{"compound": "yttrium orthoaluminate", "space_group": "R32", "system": "biaxially strained by -1% in the (0001) plane", "method": "r2SCAN", "cell length a [Å]": 5.294, "unit cell dimension c [Å]": 13.90, "mass per unit volume [g/cm³]": 4.838, "mean nearest-neighbour (NN) spacing [Å]": 1.998, "minimum distance from Y to its nearest neighbors [Å]": 2.130, "longest center-to-vertex distance in the Y coordination polyhedron [Å]": 2.383, "experiment": "unstrained YAlO3 (orthorhombic perovskite, Pnma): density 5.35 g/cm³"}
{"compound": "Ba2BiPbO6", "space_group": "C2/m", "method": "PBE", "cell length a [Å]": 10.70, "cell parameter along the b axis [Å]": 6.173, "unit cell dimension c [Å]": 6.216, "mass per unit volume [g/cm³]": 7.813, "mean nearest-neighbour (NN) spacing [Å]": 2.307, "cell angle beta (conventional cell) [deg]": 125.4}
{"compound": "RuCuAl2", "space_group": "Cmme", "method": "r2SCAN", "cell length a [Å]": 5.069, "cell parameter along the b axis [Å]": 8.139, "unit cell dimension c [Å]": 5.112, "mass per unit volume [g/cm³]": 6.883, "mean nearest-neighbour (NN) spacing [Å]": 2.538, "minimum distance from Cu to its nearest neighbors [Å]": 2.535}
{"compound": "Nb2VTaO10", "space_group": "Cm", "method": "r2SCAN", "cell length a [Å]": 7.659, "cell parameter along the b axis [Å]": 7.490, "unit cell dimension c [Å]": 6.703, "mass per unit volume [g/cm³]": 5.161, "mean nearest-neighbour (NN) spacing [Å]": 1.844, "cell angle beta (conventional cell) [deg]": 104.8}